Simulation summary

Q: What does scalar-relativistic r²SCAN give for a single gas-phase pair of neutral Na atoms (lowest-energy electronic state found)?
A: The energy of the HOMO with the atoms 2.4 Å apart is -3.35 eV and the energy of the HOMO with the atoms 2.6 Å apart is -3.28 eV.

Q: What does r2SCAN give for an O atom (bonded to 2 In and 2 Zn; 2.83 Å from the defect) at interstitial H (charge +1; as a hydroxyl; nearest metals Zn at 2.3 Å, Ga at 2.4 Å, In at 2.5 Å, In at 2.8 Å and Zn at 3.0 Å) in a-InGaZnO<sub>4</sub> (cooling rate 3 K/ps) (remark: such values missed their lab check; a learned potential made the glass; includes a lasting rearrangement of the glass; the sign means little, as η is near 1)?
A: The ¹⁷O NMR quadrupolar coupling parameter C_Q is -2.57 MHz and the electric-field-gradient (EFG) asymmetry η is 0.99.

Task: estimate the ωB97X-D3(BJ) result for the gas-phase formation of NbHF<sub>4</sub> and Al(CH<sub>3</sub>)<sub>2</sub>F from NbF<sub>5</sub> and AlH(CH<sub>3</sub>)<sub>2</sub> via ligand exchange.
Answer: Nb-H bond length in the first product (bond formed by the reaction) 1.73 Å, MBO of the newly formed Nb–H bond in product 1 0.96, Hirshfeld partial charge on the Nb atom of the first product 1.05 e, distance between the newly bonded Al and F atoms in the second product 1.67 Å, Mayer bond order between the newly bonded Al and F atoms in the second product 1.06 and Hirshfeld charge on Al in the second product 0.65 e

Q: What does TASK on r²SCAN geometries give for Br-doped ZnO (P63mc, 6.25% of O sites substituted, 2.6×10²¹ cm⁻³) (periodic dopants in the neutral charge state, lattice vectors of the r2SCAN-relaxed undoped host, spin-orbit effects omitted) (remark: the same calculation in HSE06 missed its lab check; the Fermi level is uncertain)?
A: The E<sub>F</sub> − E<sub>V</sub> is 3.535 eV and the absorption-edge blueshift is 1.704 eV.

Task: estimate the ωB97M-V/SMD//B3LYP-D4 with no outer waters result for the aqueous conversion of [Au(CH2N5)(H2O)] (linear, singlet, ligand bound by 1 ring N) to [Au(CH3N5)(OH)] (linear, singlet, ligand bound by 1 ring N, protonated at ring N) (balanced by liquid water; ligand, in any protonation state: 5-aminotetrazolate) (remark: not checked against measurements).
Answer: standard-state Gibbs free energy change (25 °C) 5.5 kJ/mol

Task: estimate the scalar-relativistic r²SCAN result for an isolated system of one neutral boron atom and one neutral krypton atom (lowest unrestricted SCF solution located).
Answer: ⟨S²⟩ value at R = 1.5 Å 0.76, ⟨S²⟩ value at R = 1.6 Å 0.76, ⟨S²⟩ value at R = 1.8 Å 0.76, ⟨S²⟩ value at R = 2 Å 0.76, ⟨S²⟩ value at R = 2.2 Å 0.76 and ⟨S²⟩ value at R = 2.4 Å 0.76

Task: estimate the r2SCAN result for H trapped at a vacancy of Ir in IrSi (space group Pnma) (H next to 1 Ir and 1 Si).
Answer: partial charge on hydrogen from Bader analysis -0.21 e and hydrogen atomic volume V from Bader partitioning 4.9 Å^3

Task: estimate the r²SCAN+rVV10 result for initially bare bixbyite In2O3(111), after replacing 0.6 O per nm² by S (1.78 nm^2 surface supercell) (remark: from a provisional projection).
Answer: mean ICOHP per S-In bond, added S with 3 In neighbors -4.32 eV and ⟨ICOBI⟩(S–In), added S, CN_In = 3 0.68